Calculated properties

According to HSE, SnGeN<sub>2</sub> in P6<sub>3</sub>/mmc, No. 194 has a lowest optical phonon at the zone centre (negative if imaginary) of -79.75 cm⁻¹.
According to SG4, Al<sub>3</sub>Pd<sub>4</sub>La in R-3m, No. 166 has a volume of 17 Å³ per atom.
According to r²SCAN, SiGeO<sub>4</sub> in Pnc2, No. 30 has a volume of 8 Å³ per atom.
At the HSE level, Zn<sub>3</sub>IrLa<sub>4</sub> in P4/mmm, No. 123 shows an elastic constant C33 of 87.56 GPa, an elastic constant C44 of 21.96 GPa, a Poisson's ratio (Hill average) of 0.316, a longitudinal speed of sound in a polycrystal of 3.470 km/s, a transverse speed of sound in a polycrystal of 1.799 km/s and an elastic Debye temperature of 203.1 K.
According to r²SCAN, SnIr<sub>3</sub>Ti<sub>3</sub>Li<sub>3</sub>Si<sub>2</sub> in Imm2, No. 44 (+2.25% equibiaxial strain in (100)) has an energy relative to the unstrained cell of 14.45 meV/atom and a mean in-plane stress, positive in tension of 7.034 GPa.
At the HSE level, Bi<sub>2</sub>RbNaO<sub>4</sub> in C2, No. 5 shows a calculated smallest direct gap of 3.121 eV.
At the r2SCAN+SOC level, Ta3VPt4 in I4/mmm shows a volume of 16 Å³ per atom.
According to MACE-MPA-0 (machine-learned potential), D022 vanadium trialuminide (-0.5% equibiaxial strain in (110)) (remark: without LO-TO splitting) has a top optical phonon of 338 cm⁻¹.
According to HISS, SnAlV<sub>6</sub> in Amm2, No. 38 has a calculated band gap of 0.0 eV.
At the r2SCAN+D3(BJ)-ATM level, BaSrPBr in R3m shows a mean electronic relative permittivity of 5.042 and a long-wavelength refractive index (mean over directions) of 2.245.
At the r²SCAN level, SnCu<sub>2</sub>MgOSe<sub>3</sub> in Cm, No. 8 shows an energy of formation of -0.7 eV per atom.
At the HISS level, PbIn<sub>5</sub>Fe<sub>6</sub> in Immm, No. 71 shows a calculated band gap of 0.0 eV.
At the PET-OMAD-S (machine-learned potential) level, Ga<sub>3</sub>InAu<sub>4</sub>Hf<sub>4</sub> in P-43m, No. 215 (pressure: 3 GPa) (remark: without LO-TO splitting) shows a top optical phonon of 203 cm⁻¹.
At the PET-OMat-S (machine-learned potential) level, InLa<sub>2</sub>CaN in P4/mmm, No. 123 shows a shear modulus (Hill average) of 41.14 GPa, a Young's modulus (Hill average) of 100.1 GPa, an elastic constant C11 of 118.7 GPa, an elastic constant C12 of 30.93 GPa, an elastic constant C13 of 34.31 GPa and an elastic constant C33 of 95.28 GPa.
According to r²SCAN, AuCuBa<sub>4</sub>O<sub>4</sub>Cl<sub>2</sub> in C2/m, No. 12 has a volume of 26 Å³ per atom.
At the HSE level, Ru2InSn in P4/mmm shows a bulk modulus of 199 GPa.